Computed values

compound	symmetry	theory	volume [Å³/atom]
YAg3PdO4	P1	DFT-r2SCAN	15.7